CrMn2C(110) surface in Cmcm, 7.6 Å film | PBEsol (remark: doubtful) | surface energy σ: 4.0 J/m^2
GaAlSb2(100) surface in Pmn21, 4.3 Å film | LAK (remark: doubtful: it includes the strain energy of another functional's geometry) | surface energy σ: 0.5 J/m^2